First-principles data

Calculations on MgTi3V5O16 (P1) with hybrid DFT (HSE06) yield a computed electronic band gap of 1.4 eV.
With DFT (r2SCAN), we obtain for Ti2PdC (P63/mmc) (remark: metallic, and in good metals electrons carry most of the heat) a B/G ratio of 2.94, a speed of sound (longitudinal) of 6.24 km s⁻¹, a speed of sound (transverse waves) of 3.02 km s⁻¹, an average sound velocity of 3.40 km s⁻¹, a θ<sub>D</sub> of 429 K and a κ<sub>min</sub> of 1.2 W/mK.
Calculations on Pt<sub>2</sub>S<sub>6</sub>Sb (C2/m) with r2SCAN+rVV10 yield a formation energy from the elements of -0.3 eV/atom.
Calculations on CuMg<sub>6</sub>Rh<sub>5</sub> (Immm) with DFT (r2SCAN) yield a real relative permittivity (n² − k²) at 633 nm of -8.7 and an ε″(633 nm) of 18.
With DFT (r2SCAN), we obtain for AgAuMg (Imm2) an average net Bader charge per Mg atom of 1.61 e, an average net Bader charge per Ag atom of -0.47 e and an average net Bader charge per Au atom of -1.14 e.
Calculations on IrSi<sub>2</sub>Y (Immm) with DFT (r2SCAN) yield an unscreened Drude plasma energy of 3.38 eV, a lowest unscreened intraband plasma energy over electric-field directions of 2.57 eV, a lowest plasmon frequency of 18.89 eV, a solar absorptance α<sub>s</sub> (opaque) of 51 %, a daylight transmittance of a 10 nm film of 32 % and a spectral width of the indefinite-permittivity range of 0.00 eV.
Calculations on Fr2RbCrF6 (Fm-3m) with r2SCAN+U yield a separation of the two highest valence bands in the VBM spin channel of 0.00 eV and an energy spacing ΔE between the α- and β-spin valence-band tops of 2.30 eV.
With r2SCAN shifted to the HSE06 gap, we obtain for Ba<sub>3</sub>Cl<sub>2</sub>In<sub>2</sub>O<sub>5</sub> (I4/mmm) a direct absorption onset at α = 1 μm⁻¹ of 3.87 eV, a computed onset energy in excess of the band gap E<sub>g</sub> of 0.94 eV, a direct absorption onset at α = 10 μm⁻¹ of 5.13 eV, a direct-transition absorption coefficient α(589 nm) of 0.00 per μm and a maximum theoretical PV efficiency for a 0.5-micrometer-thick absorber (direct absorption only) of 0.1 %.
With DFT (r2SCAN), we obtain for Ag<sub>5</sub>Au<sub>2</sub>Pd<sub>2</sub> (P-1) a CIE 1976 lightness of 81, a CIELAB red-green coordinate a* of 2, a b* of 6 and a chroma (C*<sub>ab</sub>) of 6.
Calculations on BaCu<sub>2</sub>Te<sub>2</sub> (I4/mmm) with hybrid DFT (HSE06) yield a computed minimum direct band gap of 0.76 eV, a computed E<sub>gap</sub> with SO coupling of 0.58 eV and a computed lowest direct bandgap including spin-orbit interaction of 0.58 eV.
With hybrid DFT (HSE06), we obtain for AsBa<sub>4</sub>I<sub>2</sub>Sb (P2/m) a computed minimum direct band gap of 1.49 eV, a computed E<sub>gap</sub> with SO coupling of 1.39 eV and a computed lowest direct bandgap including spin-orbit interaction of 1.39 eV.
With DFT (r2SCAN), we obtain for Y3Ag2Al3 (Cmcm) a C<sub>44</sub> of 40.6 GPa, a C<sub>55</sub> of 52.6 GPa and a C<sub>66</sub> of 44.8 GPa.